| Formula | Space group | System | Theory | Remark | Result |
|---|---|---|---|---|---|
| Ga3N2Sb | P3m1 | - | r2SCAN | doubtful | N(E) within ~0.4 eV of E_F 0.197 states/eV per atom |
| W3FeB8 | P3m1 | - | r2SCAN | - | N(E) within ~0.4 eV of E_F 0.254 states/eV per atom; near-E_F spin polarization -14.14 %; highest spin moment of any atom 1.914 μB |
| NbSeTe | P3m1 | - | LDA (VWN) | - | N(E) within ~0.4 eV of E_F 0.757 states/eV per atom |
| Ti3PtSi4 | P21/m | ε_[100] = -1.2%, uniaxial | PBE | - | N(E) within ~0.4 eV of E_F 0.519 states/eV per atom; strain energy per atom 0.524 meV/atom; uniaxial stress (+ tensile, − compressive) -0.968 GPa |
| Eu4Ag3InAs4 | P-6m2 | under 1.5 GPa pressure | RPBE | doubtful | N(E) within ~0.4 eV of E_F 0.290 states/eV per atom; near-E_F spin polarization 23.98 % |
| Ag3CdNiSe4 | P-43m | alternating spin-up and spin-down (111) planes | PBE | - | N(E) within ~0.4 eV of E_F 0.727 states/eV per atom; highest spin moment of any atom 0.723 μB |
| Ta4NbVN6 | P-6 | at 7.5 GPa | LDA | - | N(E) within ~0.4 eV of E_F 0.198 states/eV per atom |
| W3ReTe8 | P-6m2 | under 4.5 GPa pressure | rVV10 | doubtful | N(E) within ~0.4 eV of E_F 0.288 states/eV per atom |
| GeS2 | Pa-3 | - | PBE+D3(BJ) | - | N(E) within ~0.4 eV of E_F 0.402 states/eV per atom; energy per atom referenced to the I-42d structure 308.4 meV/atom |
| TiPt3Al8 | C222 | - | LDA | - | N(E) within ~0.4 eV of E_F 0.484 states/eV per atom |
| Ta3AlC2 MAX phase | - | under biaxial strain of +2% in the (0001) plane, other dimensions fixed | WC | - | N(E) within ~0.4 eV of E_F 0.262 states/eV per atom |
| MnNiS2 | Fd-3m | - | PBE | doubtful | N(E) within ~0.4 eV of E_F 0.376 states/eV per atom; near-E_F spin polarization 36.39 %; highest spin moment of any atom 3.959 μB |
| TiWCN | P3 | - | WC | - | N(E) within ~0.4 eV of E_F 0.356 states/eV per atom |
| MgTi2O4 spinel | Fd-3m | (001) plane strained biaxially by +2% | r2SCAN | - | N(E) within ~0.4 eV of E_F 0.442 states/eV per atom; near-E_F spin polarization 80.07 %; highest spin moment of any atom 0.824 μB; strain energy per atom 5.560 meV/atom; mean biaxial stress (tension positive) 4.239 GPa |
| PbSi2Ge3 | C222 | - | PW91 | - | N(E) within ~0.4 eV of E_F 0.084 states/eV per atom |
| Ga2NP | Amm2 | - | LDA | - | N(E) within ~0.4 eV of E_F 0.061 states/eV per atom |
| ZrNb5N6 | Cmmm | - | SCAN | - | N(E) within ~0.4 eV of E_F 0.428 states/eV per atom |
| VSi | F-43m | - | PBE | - | N(E) within ~0.4 eV of E_F 1.349 states/eV per atom; near-E_F spin polarization 42.06 %; highest spin moment of any atom 0.608 μB; energy per atom referenced to the Cmmm structure 1315 meV/atom |
| ZrPtSi | P4222 | - | r2SCAN | - | N(E) within ~0.4 eV of E_F 0.592 states/eV per atom |
| Ga2AlN2P | P3m1 | (0001) plane strained biaxially by -1.5% | r2SCAN | - | N(E) within ~0.4 eV of E_F 0.059 states/eV per atom; strain energy per atom 5.843 meV/atom; mean biaxial stress (tension positive) -4.699 GPa |
| SbB2As3 | P-6m2 | - | PBE+D3 | - | N(E) within ~0.4 eV of E_F 0.181 states/eV per atom |
| V2O5 | Pmm2 | with the lattice vectors of Ta2O5 | r2SCAN | - | N(E) within ~0.4 eV of E_F 0.186 states/eV per atom |
| FeSe | Cmme | (001) plane strained biaxially by +0.5% | r2SCAN | - | N(E) within ~0.4 eV of E_F 0.349 states/eV per atom; highest spin moment of any atom 2.703 μB |
| AlB2As3 | P3m1 | (0001) plane strained biaxially by +1.6% | rVV10 | - | N(E) within ~0.4 eV of E_F 0.235 states/eV per atom; strain energy per atom 7.571 meV/atom; mean biaxial stress (tension positive) 4.015 GPa |
| Co2Ni3Si10 | I4/mmm | - | PBEsol | - | N(E) within ~0.4 eV of E_F 0.177 states/eV per atom |
| Mo3TaS8 | P-6m2 | - | rev-vdW-DF2 | doubtful | N(E) within ~0.4 eV of E_F 0.172 states/eV per atom |
| V3ReS4Se4 | P3m1 | under 4 GPa pressure | r2SCAN+rVV10 | - | N(E) within ~0.4 eV of E_F 0.397 states/eV per atom; near-E_F spin polarization -17.38 %; highest spin moment of any atom 0.930 μB |
| TiMo2ReS8 | P3m1 | - | PBEsol | doubtful | N(E) within ~0.4 eV of E_F 0.307 states/eV per atom; near-E_F spin polarization 9.86 % |
| ZrTi4V2N7 | R3m | - | PBE | - | N(E) within ~0.4 eV of E_F 0.535 states/eV per atom |
| AlB5As6 | Amm2 | under 2 GPa pressure | r2SCAN+D3(BJ) | doubtful | N(E) within ~0.4 eV of E_F 0.075 states/eV per atom |
| VMnFe4 | P-6m2 | (0001) plane strained biaxially by +3% | WC | doubtful: the average over energy may be far from the value at the Fermi level itself, and can even change the other way | N(E) within ~0.4 eV of E_F 1.218 states/eV per atom; near-E_F spin polarization -3.47 % |
| HfZr2VO8 | P3m1 | - | rev-vdW-DF2 | - | N(E) within ~0.4 eV of E_F 0.171 states/eV per atom; near-E_F spin polarization 99.21 %; highest spin moment of any atom 1.132 μB |